Simulation summary

KCdSb (potassium cadmium antimonide) (P4/nmm), under biaxial strain of +3% in the (001) plane | r2SCAN | lowest optical phonon frequency at Γ (imaginary shown as negative) 39.19 cm⁻¹
HfGeO₄ (I4₁md) | r2SCAN | lowest optical phonon frequency at Γ (imaginary shown as negative) 68.98 cm⁻¹
GaInAsSb (Pmm2), +2% uniaxial strain along [010], other dimensions held | PET-OMat-S (machine-learned potential) | lowest optical phonon frequency at Γ (imaginary shown as negative) 51.15 cm⁻¹
KScTi₂O₆ (potassium scandium titanium oxide) (I-42m) | PBE | lowest optical phonon frequency at Γ (imaginary shown as negative) -198.0 cm⁻¹